Simulation summary

| Crystal | Space group | Case | Functional | Result |
|---|---|---|---|---|
| intermetallic VNi2Ir8 | C2/m | - | r²SCAN | average volume per atom 13.5 Å^3/atom |
| Cu1 La2 O12 Sr2 Ti3 | P4/mmm | - | r2SCAN+U | average Bader charge of Sr 1.62 e; average Bader charge of La 2.17 e; average Bader charge of Cu 1.13 e; average Bader charge of Ti 2.35 e; average Bader charge of O -1.31 e |
| MgRhSi2 (magnesium rhodium silicide) | Cmcm | - | r²SCAN | mean ε2 over 800–2500 nm (interband only, no Drude term) 17 |
| FeIr5In4 | P4/mmm | 193Ir Mössbauer spectrum | r²SCAN | mean IS (vs. metallic Ir) -1.13 mm/s |
| YMgSc4Se8 (yttrium magnesium scandium selenide) | R3m | - | r2SCAN+rVV10 | 450 nm reflectance 30 %; 550 nm reflectance 22 %; 633 nm reflectance 20 %; 650 nm reflectance 19 % |
| intermetallic MnFePd4Ga2 | P4/mmm | - | r²SCAN | ΔH_f -0.48 eV per atom |
| Y3PtGa3Si2 (yttrium platinum gallium silicide) | P-62m | - | r²SCAN | mean Bader basin volume V_Bader of Y 15.5 Å3; mean Bader basin volume V_Bader of Pt 24.9 Å3; mean Bader basin volume V_Bader of Ga 17.4 Å3; mean Bader basin volume V_Bader of Si 25.0 Å3 |
| PrO (praseodymium oxide) | Fm-3m | - | r²SCAN | average volume per atom 16.5 Å^3/atom |
| C8H6CuN8 | C2/c | - | HSE | computed bandgap energy 3.71 eV |
| Cs3Ag2NpBr9 (cesium silver neptunium bromide) | P-3m1 | - | r2SCAN+U | ΔH_f -1.53 eV per atom |
| C28H18Eu2N4O16S2 | P-1 | - | r2SCAN+rVV10 | ΔH_f -0.65 eV per atom |
| Cu3In2(PO4)4 | P21/c | - | r2SCAN shifted to the HSE06 gap | threshold energy for direct absorption of 1 per micrometer 3.84 eV; computed energy difference ΔE (absorption onset minus band gap) 0.10 eV; threshold energy for direct absorption of 10 per micrometer 4.43 eV; direct optical absorption coefficient α at λ = 589 nm 0.00 per μm; theoretical maximum power conversion efficiency of a 0.5 μm thick solar cell from direct absorption 0.2 % |